DFT results

Crystal; Space group; System; measured; Method; Remark; Result
trigonal Ni₂In₃; P3̄m1, No. 164; +1.6% uniaxial strain along [11-20]; -; PBEsol; without LO-TO splitting; maximum zone-center phonon frequency (no LO-TO splitting) 214 cm^-1
tetragonal Sc₃Ru₂Au; P4/mmm, No. 123; -; -; SevenNet-0 (machine-learned potential); -; lowest zone-center optical phonon frequency (negative if imaginary) 57.25 cm^-1
cubic Mn₂OsSn; F4̄3m, No. 216; -; -; TM; -; volume 15.1 Å³/atom
Ga4AsBi3; I-42m; -; -; LDA; -; DOS within ~0.2 eV of E_F 0.066 states/eV per atom
orthorhombic Ba₆Sr₂MgCa₃; Imm2, No. 44; -; -; HSE06; -; volume 54.1 Å³/atom
tetragonal CdSnBi₂; I4̄2d, No. 122; -; -; LDA; -; "elastic stiffness coefficient c33 53.15 GPa; elastic stiffness coefficient c44 20.10 GPa; ν_VRH 0.335; longitudinal sound velocity v_l (polycrystalline) 2.841 km s⁻¹; speed of sound (shear waves, polycrystal) 1.416 km s⁻¹; Debye characteristic temperature from elastic data 143.2 K"
monoclinic Rb₅K₃S₄; Pm, No. 6; -; -; optB88-vdW; -; m_h* (harmonic average over directions) 1.785 m₀
Y2CuO2; I4/mmm; on the lattice of Y2AuO2; -; r2SCAN; -; "mean distance to the closest neighbouring atom 2.443 Å; avg. NN distance at the Cu site (22 neighbors) 3.568 Å"
cubic MgYIr₄; F4̄3m, No. 216; -; -; HSE12s; -; calculated band-gap energy 0.00 eV
cubic BaF₂; Fm3̄m, No. 225; -; a = 6.2 Å (fluorite type), density = 4.83 g/cm³ (293 K); PBEsol; -; "unit cell dimension a 6.131 Å; theoretical density 5.054 g cm⁻³; mean distance to the closest neighbouring atom 2.655 Å; min. F–1NN distance 2.655 Å; d_max from F to its first coordination shell 2.655 Å"
orthorhombic HfZrAu₂; Pmmm, No. 47; -; -; PET-OMAD-S (machine-learned potential); -; "Voigt–Reuss–Hill shear modulus 39.03 GPa; Hill-averaged Young's modulus 107.0 GPa; ν_VRH 0.370; longitudinal sound velocity v_l (polycrystalline) 3.589 km s⁻¹; speed of sound (shear waves, polycrystal) 1.628 km s⁻¹; Debye characteristic temperature from elastic data 205.8 K"
Al4Se3S3; Cm; -0.5% uniaxial strain along [001]; -; evGW0@PBEsol; -; calculated band-gap energy 2.51 eV
monoclinic CsAlTe₂; C2/c, No. 15; -; -; mBEEF; -; calculated minimum vertical band gap 2.965 eV
trigonal LaAgCdP₂; P3m1, No. 156; -; -; PBEsol; -; lowest zone-center optical phonon frequency (negative if imaginary) 71.77 cm^-1
monoclinic Nb₅Rh; P2/m, No. 10; -; -; LDA; -; DOS within ~0.4 eV of E_F 0.872 states/eV per atom
trigonal SrEuCu₂As₂; P3̄m1, No. 164; on the lattice of SrCaCu2As2; -; HSE06; -; maximum site-projected spin moment 6.960 Bohr magnetons